First-principles data

tetragonal SrCaAu₂F₈ [I422]; SevenNet-0 (machine-learned potential); bulk modulus: 64 GPa
CaY2Pt3 [P4/mmm]; PET-OMat-S (machine-learned potential); bulk modulus: 84 GPa
tetragonal HfNiSiAs [P4/nmm]; MACE-MPA-0 (machine-learned potential); bulk modulus: 136 GPa
tetragonal Sc₂ZnAl [P4/mmm]; HSE12; bulk modulus: 82 GPa
trigonal MgCu₅S₃Te₃ [P3m1]; PET-OMAD-S (machine-learned potential); bulk modulus: 67 GPa
tetragonal CuAl₈ [I4/mmm]; DFT-r2SCAN; bulk modulus: 99 GPa
monoclinic Co₂PtPd₈ [C2/m]; MACE-MPA-0 (machine-learned potential); bulk modulus: 173 GPa
tetragonal CrPt₂Zn [P4/mmm]; SevenNet-l3i5 (machine-learned potential) (remark: doubtful: it relaxed to a cell whose proportions differ from the given one's by over 8%); bulk modulus: 131 GPa
tetragonal MnFe₂PdCo₂ [P4mm]; DFT-r2SCAN; bulk modulus: 172 GPa
triclinic Li₂InScSSe₃ [P1]; PET-OMat-S (machine-learned potential); bulk modulus: 31 GPa
tetragonal La₃ZnN [P4/mmm]; SevenNet-0 (machine-learned potential); bulk modulus: 52 GPa
Ru7Mn3 [P3m1]; PET-OMat-S (machine-learned potential); bulk modulus: 295 GPa